Computed values

RPBE on rescaled r2SCAN geometries gives an isolated 0.72 nm thick (100) slab of Cu [Fm-3m] (4 atomic layers, with 7.8 O atoms/nm² adsorbed in an ordered layer on the top face) (remark: this method missed its lab check on elements' work functions) a work function (mean of the top and bottom faces) of 4.57 eV. RPBE//r2SCAN+rVV10 predicts that the Ir(111) surface carrying 15.7 adsorbed chlorine atoms per nm², with no termination before adsorption (0.76 nm² cell) (remark: a rebuilt layer, which a real surface needn't reach; r2SCAN+rVV10 missed its lab check on level shifts) has a work function of 6.90 eV and a change in work function from the unmodified surface of 1.54 eV.